crystal & space group & functional & result \\
\hline
TiP-type ZrAs & P6_3/mmc & r2SCAN meta-GGA & lowest principal value of ρe-ph at 300 K from the r2SCAN functional 32.29 μΩ cm; r2SCAN electrical resistivity anisotropy ratio (max/min) 1.61; phonon-limited resistivity at 77 K from the Ziman formula (r2SCAN) 5.30 μΩ cm; r2SCAN relative temperature coefficient of the electron-phonon resistivity, d(ln ρ)/dT, at 300 K 0.37 % per K; r2SCAN Drude scattering time τ at 300 K 15.2 fs; unscreened plasma frequency ωp from the r²SCAN functional 2.95 eV \\
Y-Ni-Ga compound YNiGa4 & Cmcm & r2SCAN meta-GGA & lowest principal value of ρe-ph at 300 K from the r2SCAN functional 16.04 μΩ cm; r2SCAN electrical resistivity anisotropy ratio (max/min) 2.28; phonon contribution to the electrical resistivity at 77 K (Ziman formula) 3.95 μΩ cm; r2SCAN relative temperature coefficient of the electron-phonon resistivity, d(ln ρ)/dT, at 300 K 0.353 % per K; r2SCAN Drude scattering time τ at 300 K 9.6 fs; unscreened plasma frequency ωp from the r²SCAN functional 4.81 eV \\
Zr3CN2 & P-3m1 & r2SCAN meta-GGA & lowest principal value of ρe-ph at 300 K from the r2SCAN functional 15.77 μΩ cm \\
Mg2Rh4TlGe & P4/mmm & r2SCAN meta-GGA & lowest principal value of ρe-ph at 300 K from the r2SCAN functional 6.04 μΩ cm; r2SCAN electrical resistivity anisotropy ratio (max/min) 1.21; phonon-limited resistivity at 77 K from the Ziman formula (r2SCAN) 1.02 μΩ cm; r2SCAN relative temperature coefficient of the electron-phonon resistivity, d(ln ρ)/dT, at 300 K 0.36 % per K; electron mean free time in the Drude model at 300 K 43.2 fs; unscreened plasma frequency ωp from the r²SCAN functional 4.21 eV \\
ScAgAu3 & Cm & r2SCAN meta-GGA & lowest principal value of ρe-ph at 300 K from the r2SCAN functional 10.76 μΩ cm; r2SCAN electrical resistivity anisotropy ratio (max/min) 1.12; phonon-limited resistivity at 77 K from the Ziman formula (r2SCAN) 2.13 μΩ cm; r2SCAN relative temperature coefficient of the electron-phonon resistivity, d(ln ρ)/dT, at 300 K 0.352 % per K; r2SCAN Drude scattering time τ at 300 K 21.0 fs; unscreened plasma frequency ωp from the r²SCAN functional 4.55 eV \\
Y2AlSi2 & Immm & r2SCAN meta-GGA & lowest principal value of ρe-ph at 300 K from the r2SCAN functional 16.73 μΩ cm; r2SCAN electrical resistivity anisotropy ratio (max/min) 2.43; phonon-limited resistivity at 77 K from the Ziman formula (r2SCAN) 2.74 μΩ cm; r2SCAN relative temperature coefficient of the electron-phonon resistivity, d(ln ρ)/dT, at 300 K 0.392 % per K; electron mean free time in the Drude model at 300 K 11.7 fs; unscreened plasma frequency ωp from the r²SCAN functional 4.03 eV \\
zirconium nitride (Zr2N) & I4_1/amd & r2SCAN meta-GGA & lowest principal value of ρe-ph at 300 K from the r2SCAN functional 44.61 μΩ cm; r2SCAN electrical resistivity anisotropy ratio (max/min) 1.05; phonon-limited resistivity at 77 K from the Ziman formula (r2SCAN) 5.89 μΩ cm; r2SCAN relative temperature coefficient of the electron-phonon resistivity, d(ln ρ)/dT, at 300 K 0.40 % per K; r2SCAN Drude scattering time τ at 300 K 10.0 fs; unscreened plasma frequency ωp from the r²SCAN functional 3.26 eV \\
SrPtBe & P213 & r2SCAN meta-GGA & lowest principal value of ρe-ph at 300 K from the r2SCAN functional 90.23 μΩ cm; r2SCAN electrical resistivity anisotropy ratio (max/min) 1; phonon-limited resistivity at 77 K from the Ziman formula (r2SCAN) 17.12 μΩ cm; phonon-limited TCR at 300 K 0.37 % per K; r2SCAN Drude scattering time τ at 300 K 6.8 fs; unscreened plasma frequency ωp from the r²SCAN functional 2.82 eV \\
Li2IrSn & F-43m & r2SCAN meta-GGA & lowest principal value of ρe-ph at 300 K from the r2SCAN functional 9.13 μΩ cm; r2SCAN electrical resistivity anisotropy ratio (max/min) 1; phonon-limited resistivity at 77 K from the Ziman formula (r2SCAN) 1.62 μΩ cm; r2SCAN relative temperature coefficient of the electron-phonon resistivity, d(ln ρ)/dT, at 300 K 0.37 % per K; r2SCAN Drude scattering time τ at 300 K 11.7 fs; unscreened plasma frequency ωp from the r²SCAN functional 6.76 eV \\
Y-Mg-Cd-In compound YMgCdIn & F-43m & r2SCAN meta-GGA & lowest principal value of ρe-ph at 300 K from the r2SCAN functional 21.13 μΩ cm; r2SCAN electrical resistivity anisotropy ratio (max/min) 1; phonon-limited resistivity at 77 K from the Ziman formula (r2SCAN) 4.23 μΩ cm; r2SCAN relative temperature coefficient of the electron-phonon resistivity, d(ln ρ)/dT, at 300 K 0.348 % per K; r2SCAN Drude scattering time τ at 300 K 13.5 fs; unscreened plasma frequency ωp from the r²SCAN functional 4.14 eV \\
SrCu4P3 & P4/mmm & r2SCAN meta-GGA & lowest principal value of ρe-ph at 300 K from the r2SCAN functional 20.62 μΩ cm; r2SCAN electrical resistivity anisotropy ratio (max/min) 1.05; phonon-limited resistivity at 77 K from the Ziman formula (r2SCAN) 3.45 μΩ cm; r2SCAN relative temperature coefficient of the electron-phonon resistivity, d(ln ρ)/dT, at 300 K 0.37 % per K; r2SCAN Drude scattering time τ at 300 K 13.0 fs; unscreened plasma frequency ωp from the r²SCAN functional 4.20 eV \\
Rb-K-Zn-Sn compound RbK7ZnSn & P3m1 & r2SCAN meta-GGA & lowest principal value of ρe-ph at 300 K from the r2SCAN functional 4.82 μΩ cm; r2SCAN electrical resistivity anisotropy ratio (max/min) 30.43; phonon-limited resistivity at 77 K from the Ziman formula (r2SCAN) 1.59 μΩ cm; r2SCAN relative temperature coefficient of the electron-phonon resistivity, d(ln ρ)/dT, at 300 K 0.341 % per K; r2SCAN Drude scattering time τ at 300 K 70.5 fs; unscreened plasma frequency ωp from the r²SCAN functional 3.12 eV \\
YScSb2 & R-3m & r2SCAN meta-GGA & lowest principal value of ρe-ph at 300 K from the r2SCAN functional 19.40 μΩ cm; r2SCAN electrical resistivity anisotropy ratio (max/min) 1.02; phonon-limited resistivity at 77 K from the Ziman formula (r2SCAN) 2.87 μΩ cm; r2SCAN relative temperature coefficient of the electron-phonon resistivity, d(ln ρ)/dT, at 300 K 0.36 % per K; r2SCAN Drude scattering time τ at 300 K 42.7 fs; unscreened plasma frequency ωp from the r²SCAN functional 2.42 eV \\
zirconium molybdenum phosphide (ZrMoP) & P-62m & r2SCAN meta-GGA & lowest principal value of ρe-ph at 300 K from the r2SCAN functional 33.53 μΩ cm \\
SrCu2SiAs & I4mm & r2SCAN meta-GGA & lowest principal value of ρe-ph at 300 K from the r2SCAN functional 16.82 μΩ cm; r2SCAN electrical resistivity anisotropy ratio (max/min) 1.2; phonon-limited resistivity at 77 K from the Ziman formula (r2SCAN) 3.12 μΩ cm; r2SCAN relative temperature coefficient of the electron-phonon resistivity, d(ln ρ)/dT, at 300 K 0.36 % per K; r2SCAN Drude scattering time τ at 300 K 13.6 fs; unscreened plasma frequency ωp from the r²SCAN functional 4.49 eV \\
LaZrN2 & R-3m & r2SCAN meta-GGA & lowest principal value of ρe-ph at 300 K from the r2SCAN functional 20.12 μΩ cm; r2SCAN electrical resistivity anisotropy ratio (max/min) 1.14; phonon-limited resistivity at 77 K from the Ziman formula (r2SCAN) 2.02 μΩ cm; phonon-limited TCR at 300 K 0.43 % per K; r2SCAN Drude scattering time τ at 300 K 8.0 fs; unscreened plasma frequency ωp from the r²SCAN functional 5.40 eV \\
Sc-Pd-Au compound ScPd3Au & Cmmm & r2SCAN meta-GGA & lowest principal value of ρe-ph at 300 K from the r2SCAN functional 7.12 μΩ cm; r2SCAN electrical resistivity anisotropy ratio (max/min) 2; phonon-limited resistivity at 77 K from the Ziman formula (r2SCAN) 1.51 μΩ cm; r2SCAN relative temperature coefficient of the electron-phonon resistivity, d(ln ρ)/dT, at 300 K 0.357 % per K; r2SCAN Drude scattering time τ at 300 K 32.4 fs; unscreened plasma frequency ωp from the r²SCAN functional 4.11 eV \\
BaMg2GeSi & I4mm & r2SCAN meta-GGA & lowest principal value of ρe-ph at 300 K from the r2SCAN functional 66.19 μΩ cm; r2SCAN electrical resistivity anisotropy ratio (max/min) 1.01; phonon-limited resistivity at 77 K from the Ziman formula (r2SCAN) 10.88 μΩ cm; r2SCAN relative temperature coefficient of the electron-phonon resistivity, d(ln ρ)/dT, at 300 K 0.362 % per K; r2SCAN Drude scattering time τ at 300 K 20.2 fs; unscreened plasma frequency ωp from the r²SCAN functional 1.91 eV \\
BaHg & Pm-3m & r2SCAN meta-GGA & lowest principal value of ρe-ph at 300 K from the r2SCAN functional 23.05 μΩ cm; r2SCAN electrical resistivity anisotropy ratio (max/min) 1; phonon-limited resistivity at 77 K from the Ziman formula (r2SCAN) 5.45 μΩ cm; r2SCAN relative temperature coefficient of the electron-phonon resistivity, d(ln ρ)/dT, at 300 K 0.337 % per K; r2SCAN Drude scattering time τ at 300 K 8.5 fs; unscreened plasma frequency ωp from the r²SCAN functional 4.99 eV \\
sodium iridium arsenide (Na3Ir4As4) & I-43m & r2SCAN meta-GGA & lowest principal value of ρe-ph at 300 K from the r2SCAN functional 54.83 μΩ cm; r2SCAN electrical resistivity anisotropy ratio (max/min) 1; phonon-limited resistivity at 77 K from the Ziman formula (r2SCAN) 9.26 μΩ cm; r2SCAN relative temperature coefficient of the electron-phonon resistivity, d(ln ρ)/dT, at 300 K 0.36 % per K; electron mean free time in the Drude model at 300 K 11.7 fs; unscreened plasma frequency ωp from the r²SCAN functional 2.77 eV \\
Ti-Mo-Tc compound TiMoTc2 & Fm-3m & r2SCAN meta-GGA & lowest principal value of ρe-ph at 300 K from the r2SCAN functional 10.48 μΩ cm; r2SCAN electrical resistivity anisotropy ratio (max/min) 1; phonon-limited resistivity at 77 K from the Ziman formula (r2SCAN) 1.03 μΩ cm; r2SCAN relative temperature coefficient of the electron-phonon resistivity, d(ln ρ)/dT, at 300 K 0.39 % per K; electron mean free time in the Drude model at 300 K 25.5 fs; unscreened plasma frequency ωp from the r²SCAN functional 4.28 eV \\
Sc-Mg-Sn compound ScMgSn2 & P4/mmm & r2SCAN meta-GGA & lowest principal value of ρe-ph at 300 K from the r2SCAN functional 19.10 μΩ cm; r2SCAN electrical resistivity anisotropy ratio (max/min) 1.42; phonon-limited resistivity at 77 K from the Ziman formula (r2SCAN) 4.07 μΩ cm; r2SCAN relative temperature coefficient of the electron-phonon resistivity, d(ln ρ)/dT, at 300 K 0.349 % per K; r2SCAN Drude scattering time τ at 300 K 5.7 fs; unscreened plasma frequency ωp from the r²SCAN functional 6.34 eV \\
lanthanum iridium silicide (LaIrSi3) & I4mm & r2SCAN meta-GGA & lowest principal value of ρe-ph at 300 K from the r2SCAN functional 25.40 μΩ cm; r2SCAN electrical resistivity anisotropy ratio (max/min) 1.1; phonon-limited resistivity at 77 K from the Ziman formula (r2SCAN) 3.20 μΩ cm; r2SCAN relative temperature coefficient of the electron-phonon resistivity, d(ln ρ)/dT, at 300 K 0.39 % per K; r2SCAN Drude scattering time τ at 300 K 10.9 fs; unscreened plasma frequency ωp from the r²SCAN functional 4.07 eV \\
thorium zinc silicide (ThZnSi) & P6_3/mmc & r2SCAN meta-GGA & lowest principal value of ρe-ph at 300 K from the r2SCAN functional 17.36 μΩ cm; r2SCAN electrical resistivity anisotropy ratio (max/min) 1.39; phonon-limited resistivity at 77 K from the Ziman formula (r2SCAN) 3.17 μΩ cm; r2SCAN relative temperature coefficient of the electron-phonon resistivity, d(ln ρ)/dT, at 300 K 0.36 % per K; electron mean free time in the Drude model at 300 K 30.5 fs; unscreened plasma frequency ωp from the r²SCAN functional 2.90 eV \\